DFT results

With HSE06 on r2SCAN+rVV10 geometries, we obtain for polar orthorhombic Hf₀.₅Zr₀.₅O₂ (S.G. 29, Pca21), 1.56% O site vacancies, uncompensated ((111) film, 0% biaxial strain, one Hf₁₆Zr₁₆O₆₃ SQS) (remark: not checked against measurements) a calculated band gap (counting any defect levels) of 2.4 eV.

Calculations on wurtzite ZnO with Mg on 50% of the cation sites ((0001) film at -3% biaxial strain, one quasi-random Zn24Mg24O48 cell, uniform polarization reversal through the layered hexagonal structure) with HSE06 on r2SCAN+rVV10 geometries yield a calculated band gap (at the transition state) of 3.7 eV.

With DFT (PBEsol), we obtain for zinc blende AlN with Be on 6.25% of the cation sites and compensating vacancies on 2.08% of the N sites (stress-free, one quasi-random Al45Be3N47 cell) (remark: the same calculation in HSE06 missed its lab check) a calculated band gap (counting any defect levels) of 1.7 eV.

With HSE06 on r2SCAN+rVV10 geometries, we obtain for antipolar orthorhombic Pbca Hf₀.₂₅Zr₀.₇₅O₂ with 4.69% uncompensated O vacancies on the O sites (unstressed, disorder represented by a single Zr₂₄Hf₈O₆₁ quasirandom cell) (remark: not checked against measurements) a calculated band gap (counting any defect levels) of 2.1 eV.

With DD-PBE0 on r2SCAN+rVV10 geometries, we obtain for Ruddlesden-Popper Sr₂TiO₄ with 4 Sr replaced by Ba per 4 formula units (energetically most favorable arrangement found, stress-free cell (P4/nmm)) (remark: not checked against measurements) a calculated band gap of 3.7 eV.

Calculations on Sc/F co-substituted polar orthorhombic HfO₂, Sc at 6.25% of the cation sublattice and F at 3.12% of the anion sublattice (unstressed, disorder represented by a single Hf₃₀Sc₂O₆₂F₂ quasirandom cell) with HSE06 hybrid DFT (remark: not checked against measurements) yield a calculated band gap (counting any defect levels) of 6.1 eV.

Calculations on wurtzite Ga₀.₇₅Sc₀.₂₅N doped with 16.7% Al on the cation sites (zero stress, one Ga₂₈Sc₁₂Al₈N₄₈ SQS supercell, best unconstrained minimum-energy path found for switching 48 f.u.) with HSE06 on r2SCAN+rVV10 geometries yield a calculated band gap (at the transition state) of 3.6 eV.

Calculations on polar orthorhombic ZrO₂ containing Ge on 6.25% of cation sites and uncompensated V_O on 1.56% of O sites (unstressed, disorder represented by a single Zr₃₀Ge₂O₆₃ quasirandom cell) with HSE06 hybrid DFT (remark: not checked against measurements) yield a calculated band gap (counting any defect levels) of 3.8 eV.